Simulation summary

monoclinic CaTlSbBr2Cl4 (space group C2), under uniaxial strain of -1.5% in the [001] direction by DFT (r2SCAN) → longest Sb–neighbour distance in the first coordination sphere 2.822 angstrom, strain averaged over the two transverse directions 0.373 %
hexagonal LaIrZn (space group P-6m2) by WC → volume 21 Å³ per atom
tetragonal ZrTi2AgIn2 (space group I4/mmm) by DFT (r2SCAN) → density of states within about 0.4 eV of the Fermi energy 0.868 states/eV per atom
monoclinic GeSi2C3 (space group Cm), +2% (001) biaxial strain by GFN1-xTB (tight binding) → volume 12 Å³ per atom
Ni2PtMn (space group P4/mmm) by hybrid DFT (HSE06) → density of states within about 0.2 eV of the Fermi energy 0.329 states/eV per atom, spin polarization ratio near the Fermi energy -38.82 %, Voigt–Reuss–Hill shear modulus 66.98 GPa, aggregate Young's modulus Y (VRH) 175.0 GPa, elastic constant C11 212.5 GPa, elastic constant C12 154.3 GPa
tetragonal BaEu4Y (space group P4/mmm) by PET-OMat-S (machine-learned potential) (remark: without LO-TO splitting) → ω_max(Γ) 100 1/cm
tetragonal FrCsAt2 (space group P4/mmm), +1.6% (001) biaxial strain by r2SCAN+rVV10+SOC → calculated smallest valence-to-conduction band gap at the same k-point 2.496 eV
tetragonal Pt2Pd3 (space group I4/mmm), +1% (110) biaxial strain by rev-vdW-DF2 → density of states within about 0.2 eV of the Fermi energy 1.937 states/eV per atom